DFT results

## hydroxylated (-111)-oriented monoclinic HfO<sub>2</sub> surface with 2.3 × 10¹⁴ terminal and 2.3 × 10¹⁴ bridging OH per cm², band of the antisymmetric deformation of CH3 bonded to C (mixed with the scissor of CH2 bonded to two C; 2 modes per cell) at the reacting site after the step O-H* + Si(nPr)Cl3 → O-Si(nPr)Cl2* + HCl, 1.3 nm² cell
r2SCAN+rVV10 results
remark: not checked against measurements; the product may have lower forms
IR intensity per cell from the dynamic dipole normal to the surface: 0.8 km/mol

## hydroxylated α-cristobalite SiO<sub>2</sub>(101) (single silanols, 4.9 OH/nm²), band of the antisymmetric C-H stretch of CH3 bonded to C (4 modes per cell) at the reacting site after the step O-HfCl3* + iPrOH → O-HfCl2(OiPr)* + HCl (earlier: HfCl4 binds at O-H and loses Cl as HCl), 1.6 nm² cell
PBEsol results
remark: not checked against measurements; another conformer than in r2SCAN+rVV10; the product may have lower forms; rough, from few k-points
integrated IR absorption intensity per cell, summed over both in-plane polarisations: 36 km/mol

## β-Si3N4(0001) with 6.0 NH2 and 6.0 NH per nm², band of the C-C stretch of CH2 bonded to C and Si (mixed with the C-C stretch of CH3 bonded to C; rock of CH3 bonded to C; the lower in wavenumber of 2 such; one mode per cell) at the reacting site after the step N-H* + Si(nPr)(OMe)3 → N-Si(nPr)(OMe)2* + MeOH, 1.5 nm² cell
PBEsol results
remark: not checked against measurements; the product may have lower forms
IR intensity per cell from the dynamic dipole normal to the surface: 0.4 km/mol

## zinc-blende ZnS(110) with 1 ML of H<sub>2</sub>S (one per surface Zn), one-third dissociated into SH and H, band of the symmetric C-H stretch of CH3 bonded to Si (3 modes per cell) at the reacting site after the step S-H* + SiMe3(NMe2) → S-SiMe3* + HNMe2, 1.2 nm² cell
PBEsol results
remark: not checked against measurements; the product may have lower forms
IR intensity per cell from the dynamic dipole normal to the surface: 7.1 km/mol